DFT results

[r²SCAN] non-crystalline InGaZnO4, O atom (bonded to 1 In, 2 Ga and 1 Zn; 3.24 Å from the defect) at an O vacancy holding one H (charge -1; as H on metal; the missing O was bonded to 1 In, 1 Ga and 1 Zn; nearest metals In at 1.9 Å, Ga at 2.1 Å, Zn at 2.1 Å, Ga at 2.8 Å and Ga at 3.2 Å) (remark: such values missed their lab check; a learned potential made the glass; it may ionize in a larger cell; metals trap two of the electrons, and in HSE06 such forms are almost never as stable as charge +1): NQCC C_Q for ¹⁷O = -1.46 MHz, asymmetry parameter of the nuclear quadrupole interaction = 0.51
[HSE06 ΔSCF] amorphous InGa3Zn2O8 with an amorphous Al2O3 overlayer, O atom (bonded to 3 Al at 1.77 to 1.87 Å; 2.4 Å from the defect's centre; 5.3 Å into the amorphous Al2O3 from the interface) at an O vacancy (charge 0; 5.2 Å into the amorphous Al2O3 from the interface) in a stack (remark: atoms' shifts narrowly missed their lab check; one small model of the interface; includes this model's interface dipole): O 1s binding energy shift relative to the average inside the defect-free amorphous InGa3Zn2O8 = 0.05 eV
[rev-vdW-DF2//r2SCAN+rVV10] SiHMe3 adsorbed on α-cristobalite SiO2(101) with 4.9 single silanols per nm², coverage 0.61 per nm², intact (remark: the same calculation in r2SCAN+rVV10 missed its lab check): adsorption energy, defined as E(adsorbate/surface) − E(surface) − E(free adsorbate) = -0.38 eV
[HSE06-D3(BJ)//r2SCAN+rVV10] CuI (110), reaction Cu* + I* + HNMe2(g) → Cu vacancy + Cu(NMe2)(g) + HI(g) at a top Cu atom (originally bonded to 3 I), cell area 1.52 nm² (remark: r2SCAN+rVV10 missed its lab check on which materials etch; includes a rearrangement of the surface; the vacancy's form may be peculiar to r2SCAN+rVV10): overall reaction energy per removed atom = 6.52 eV
[ωB97M-V//ωB97X-D3(BJ)] gaseous AlMe2(SiH3), name: dimethyl(silyl)aluminium: contribution of aluminum 3p atomic orbitals to the molecular orbital holding the excess electron in the relaxed anion = 57 %, contribution of aluminum 3s atomic orbitals to the molecular orbital holding the excess electron in the relaxed anion = 14 %, contribution of hydrogen 1s atomic orbitals to the molecular orbital holding the excess electron in the relaxed anion = 10 %, fraction of the excess-electron orbital not spanned by the occupied free-atom shells at the anion equilibrium geometry = 11 %, r_rms (added-electron orbital, anion at its optimized geometry) = 2.4 Å
[rev-vdW-DF2 on r2SCAN+rVV10 geometries] non-crystalline SiO2 with 1 mol of OH per 6 mol of Si (simulation cell Si36O75H6), one He atom, in the ring of 7 Si and 7 O forming one cell's limiting constriction, whose centre lies 2.19 Å from the nearest atom of the undistorted network, shortest contact 2.42 Å for He···O (remark: not checked against measurements; the glass is a bond-switching model): activation energy of permeability (peak of the lowest-barrier path across the glass, gas-phase reference) = 0.19 eV, Ea for diffusion (highest transition state on the easiest route through the glass vs. the most stable site) = 0.25 eV
[RPBE] Al3Ti in I4/mmm, Co on the Al site, Al 2b site, D0_22 structure: m_loc(Co defect), sign relative to the total moment of the cell = 1.70 μ_B
[r2SCAN+rVV10] h-BN-like AlN with 16.7% Er substitution on the cation sublattice, layers constrained to be planar, zero stress, one Al40Er8N48 special quasirandom structure (SQS): cell volume per cation = 21.71 Å3, c/a = 1.285
[ωB97M-V/SMD//B3LYP-D4] second reaction intermediate for Si–N bond cleavage by HF in the silicon nitride cluster model Si(NH2)2F-NHSiH3 in aqueous solution, 4 further explicit waters, etchant at 1 mol/L, associative path; at this point: adduct: Si(central)–N(leaving) Wiberg index = 0.67, IAO net charge q(Si) of the central atom = 1.81 e, IAO-derived partial atomic charge on the N being displaced = -1.19 e, new-bond Si–O Wiberg index = 0.35
[ωB97X-D3(BJ)] gaseous PS, name: phosphorus monosulfide: zero point energy (ZPE) = 0.050 eV, vibrational constant ωe = 809 cm^-1
[scalar-relativistic r2SCAN] pair of neutral Co and Rb atoms in vacuum, lowest-energy spin-unrestricted solution found: net number of unpaired spins at a separation of 0.25 Å = 2, net number of unpaired spins at a separation of 0.3 Å = 2, net number of unpaired spins at a separation of 0.35 Å = 0.00, net number of unpaired spins at a separation of 0.4 Å = 4, net number of unpaired spins at a separation of 0.45 Å = 4, net number of unpaired spins at a separation of 0.5 Å = 2
[rev-vdW-DF2] Ag on Pt's site in free-standing monolayer 1T-PtSe2 (remark: not checked against measurements): formation energy when neutral (from fcc Ag and fcc Pt) = 2.19 eV